Computed values

HSE06-D3(BJ)//r2SCAN+rVV10 gives the etch step (*N)2Si(OH)2 + H2O(g) + NH3(g) → (*N)Si(OH)3 + *NH + NH3(g) (H2O breaking the Si-N back bond, with NH3 as the proton's relay; once the site has reacted with 1 H2O; the site also has a dative bond to *NH2) on β-phase Si3N4(0001) with mixed surface termination, 6.0 NH2 plus 6.0 NH per nm² (A = 1.50 nm² per surface cell) (remark: r2SCAN+rVV10 missed its lab check on barriers; a barrierless path may exist; a higher saddle may lie on the way; a lower path may exist; other bonds change too; the saddle covers only a later part of the step; the saddle covers only part of the step) a reverse barrier from the adsorbed products of 3.62 eV.